Simulation summary

bare W(110) surface, reaction C8H10N* + H2 → PhNMe2 + H* at a full inhibitor layer of N,N-dimethylaniline (bound by PhNMe2 → C8H10N* + ½ H2; 2.0 per nm²), 1.48 nm² supercell by optB88-vdW//r2SCAN+rVV10 (remark: r2SCAN+rVV10 missed its lab check on layers' densities and losses; other bonds change too) → reaction energy (from the separated reactants to the adsorbed products) -1.10 eV, reaction energy (from the separated reactants to the separated products) 1.50 eV, desorption energy of the gaseous product 2.60 eV